Computed values

Ni2AuSe4 (space group P-1, No. 2); r²SCAN; 3d orbital population per Ni atom (occupied states) 8.7; centre of gravity of the occupied Ni 3d states with respect to the Fermi energy -2.22 eV; 5d orbital population per Au atom (occupied states) 9.4; centre of gravity of the occupied Au 5d states with respect to the Fermi energy -4.55 eV; 4p orbital population per Se atom (occupied states) 4.4; centre of gravity of the occupied Se 4p states with respect to the Fermi energy -3.79 eV
Mg2Ir5ZnSi2 (space group P4/mbm, No. 127); r²SCAN; cell volume per atom 14.7 Å^3/atom
Zr5Bi (space group Cmmm, No. 65); r²SCAN; wavelength of the reflectance dip 620 nm; minimum reflectance of the dip 50 %
Rb4I3Cl (space group Cmmm, No. 65); r2SCAN+rVV10; formation energy per atom -1.83 eV atom⁻¹
teschemacherite (NH4HCO3); r2SCAN + spin-orbit coupling; valence-band spin splitting 0.00 meV; k-linear spin-splitting coefficient of the valence band 0.00 eV Å; conduction-band spin splitting 0.00 meV; conduction-band spin-splitting coefficient α 0.00 eV Å
RuAs3O9 (space group P-1, No. 2); r²SCAN; average volume of ruthenium atoms by Bader partitioning 11.9 Å3; average volume of arsenic atoms by Bader partitioning 8.1 Å3; average volume of oxygen atoms by Bader partitioning 16.1 Å3
Ca5Bi (space group Cmmm, No. 65); r²SCAN; optical reflectivity R at 450 nm 40 %; optical reflectivity R at 550 nm 47 %; optical reflectivity R at 633 nm 50 %; optical reflectivity R at 650 nm 50 %
Hf4Cu2O (space group Fd-3m); r²SCAN; net spin magnetic moment including spin–orbit interaction 1.12 μB per formula unit
Pd2Ge (space group I4/mmm, No. 139); r²SCAN; modulus of rigidity 39.5 GPa; modulus of elasticity 109 GPa; ν 0.38; calculated density 9.61 g cm⁻³; hydrostatic bulk modulus 152 GPa; universal elastic anisotropy (AU) 1.3 [expt.: Pd2Ge (Fe2P type, P-62m): density = 10.69 g/cm³ (X-ray density)]
Sc7Sn3C2 (space group Cmmm); r²SCAN; elastic stiffness C11 209 GPa; elastic stiffness C12 41.5 GPa; elastic stiffness C13 42.2 GPa; elastic stiffness C22 149 GPa; elastic stiffness C23 35.5 GPa; elastic stiffness C33 223 GPa
La5Ir2Cu (space group I4/mcm, No. 140); r²SCAN; local magnetic moment on Cu 0.05 μ_B
PbMo2O5(SeO3)2 (space group P-1, No. 2); HSE06; calculated Eg (direct) 3.45 eV; calculated electronic band gap Eg with SOC included 3.25 eV; calculated lowest direct bandgap including spin-orbit interaction 3.43 eV